Interstitial gold (Au_i) in GaN (charge 0, spin 1/2, about C1 symmetry, nucleus: Ga with 4 N at 1.93 to 1.95 Å, 4.92 Å from the atom with the most spin) was studied in r2SCAN on HSE06 geometries (remark: the isotropic part lacks core polarization; in a test radical the isotropic part was over 25% off the all-electron value), where its gallium-69 contact hyperfine constant equals 99.7 MHz and its axial hyperfine coupling constant b of ⁶⁹Ga (with A∥ = a + 2b) equals 4.25 MHz.